When the (110) face of PbSbO2I (P21/m) (slab thickness = 11.0 Å) is calculated with HSE, the ionization potential is 6.4 eV.
When Sn3WSe8 (P-3m1) is calculated with rVV10 (remark: doubtful: the cell and its end members may not have kept one structure), the formation energy referenced to the P-3m1 phases of SnSe2 and WSe2 is 10.08 meV/atom.
When Ir replacing Ru in Ru2ZnO6 (P42/mnm) (1 out of 8) is calculated with GGA-PBEsol (remark: doubtful: the average over energy may be far from the value at the Fermi level itself, and can even change the other way), the DOS within ~0.4 eV of E_F is 0.570 states/eV per atom.
We ran r2SCAN+D3(BJ) on a neutral vacancy on the Sc sublattice (site 3 of 3) in ScSbSeTe2 (P1) (supercell of 30 atoms) (remark: doubtful: the cell, or its vacuum, may be too small for this result) and found that its calculated maximum gap around the Fermi energy is 0.511 eV.
When TiIr2 (C2/m) is calculated with HSE, the DOS within ~0.4 eV of E_F is 0.363 states/eV per atom.
When a neutral Fe antisite on the Ni site (site 4 of 5) in Fe3PtNi8 (P2/m) (24-atom host supercell, chemical potentials taken from the elemental phases) is calculated with MACE-MPA-0 (machine-learned potential), the E_f is 0.2 eV.
When Ti5AuIn4 (P4/mmm) is calculated with r2SCAN+SOC, the DOS within ~0.2 eV of E_F is 0.793 states/eV per atom.
When the (010) face of ordered Cd0.5Hg0.5S (Pmc21) (slab thickness = 7.2 Å) is calculated with GGA-PBEsol, the E_surf is 0.2 J/m².
When a neutral vacancy on the C sublattice (next to 3 Sc and 3 Y) in YSc3C2S2 (P3m1) (supercell of 32 atoms) is calculated with HSE, the calculated maximum gap around the Fermi energy is 0.502 eV and the calculated HOMO-LUMO gap is 0.000 eV.
We ran GGA-PBEsol on HfTiGe (P-62m) and found that its DOS within ~0.2 eV of E_F is 0.522 states/eV per atom, its shear modulus (VRH average) is 88.17 GPa, its E_VRH is 220.4 GPa, its elastic stiffness c11 is 266.3 GPa, its elastic stiffness c12 is 80.50 GPa and its elastic stiffness c13 is 107.7 GPa.
Measurements on Mg2SiO4 (forsterite, Pnma) find a band gap of 8.4 eV (single crystal). When wadsleyite (Mg2SiO4) (Imma) is calculated with rMS-RPBEl, the calculated maximum gap around the Fermi energy is 5.311 eV and the calculated HOMO-LUMO gap is 5.311 eV.
We ran r²SCAN on the (100) surface of SrLaSi4 (I-4m2) (4.4 Å film) and found that its E_vac − E_F is 3.0 eV.
We ran GGA-PBEsol on the (110) face of ordered Ba0.8Sr0.2Au (P4/mmm) (slab thickness = 8.3 Å) and found that its E_vac − E_F is 2.5 eV.
We ran r²SCAN on the (110) surface of Li2O (P42/mnm) (12.1 Å film) and found that its ionization potential is 3.2 eV.
When a neutral S vacancy (site 3 of 3) in a sheet of WMoS3Se (36-atom cell) is calculated with r²SCAN (remark: doubtful), the conduction band minimum below the vacuum level is 4.8 eV.
We ran HSEsol on Ti2Nb3N5 (C2/m) and found that its calculated bandgap is 0.0 eV.
When the (001) surface of Cs3H2F (Immm) (19.6 Å film) is calculated with GGA-PBEsol, the conduction band minimum below the vacuum level is 0.8 eV.
When Sn replacing In in Y3InO (Pm-3m) (1 out of 8) is calculated with N12, the substitutional energy is -0.3 eV.
When a neutral Al antisite on the Ga site in GaAl5 (P-3m1) (24-atom supercell, Ga-rich conditions) is calculated with optB86b-vdW (remark: doubtful: it includes the strain energy of another functional's geometry), the E_f is -0.1 eV.
When a (100) film of Ba2MgF6 (thickness ≈ 8 Å, indices referred to the ordered cell) is calculated with N12, the ionization potential is 7.3 eV.
We ran r²SCAN on V3W3N4 (P4mm) and found that its formation energy is -0.7 eV per atom.
When a neutral vacancy on the Zn sublattice (site 1 of 3) in Mg2Zn3S4Se (Imm2) (supercell of 30 atoms) is calculated with r2SCAN+D4, the calculated maximum gap around the Fermi energy is 2.463 eV and the calculated HOMO-LUMO gap is 0.000 eV.
We ran PET-MAD-S 1.6+D3(BJ) (machine-learned potential) on Mg2ZnS2Se (Cmc21) and found that its lowest ω_opt(Γ) (< 0 if imaginary) is 66.88 cm⁻¹.
We ran HSE on the (100) surface of Ga2STe2 (Imm2) (8.2 Å film) and found that its mean distance to the closest neighbouring atom is 2.358 Å, its geometric slab thickness excluding atomic radii is 7.202 Å and its minimum atomic pair distance r_min is 2.207 Å.